First-principles data

With RPBE + transition-state theory with r²SCAN vibrations, we obtain for Al3Hf in I4/mmm (stoichiometric crystal, D022 structure) (remark: the same calculation in r2SCAN missed its lab check on diffusion in compounds; a lower path may exist) an activation energy for net-transport (non-tracer) diffusion of Hf along the c axis at 300 °C of 4.24 eV, a log10 of the mass-transport (non-tracer) diffusion coefficient of Hf along the c axis in cm²/s at 100 °C of -57.6, a log10 of the mass-transport (non-tracer) diffusion coefficient of Hf along the c axis in cm²/s at 300 °C of -37.7 and a log10 of the mass-transport (non-tracer) diffusion coefficient of Hf along the c axis in cm²/s at 400 °C of -32.2.